Simulation summary

formula; case; method; remark; ZPE(gas) − ZPE(crystal) [kJ/mol]
solid Fe(C7H8BO2)(C5H5) (C7H8BO2 has SMILES c1cc[c-](B2OCCO2)c1); molecular lattice, space group P212121, primitive-cell Z = 4; rev-vdW-DF2; this method missed its lab check on differences between like compounds; -4.2
solid Fe(C8H14NO)2 (C8H14NO has SMILES CC([O-])=CC(C)=NC(C)C); molecular crystal, space group Iba2, 4 formula units per primitive cell; rev-vdW-DF2; this method missed its lab check on differences between like compounds; -5.2
sublimation of crystalline HgI₂ as intact molecules; layered crystal, P42/nmc, 2 formula units in the primitive cell; rev-vdW-DF2; "this method missed its lab check on differences between like compounds; the volume may be wrong, to judge by measurements"; -0.9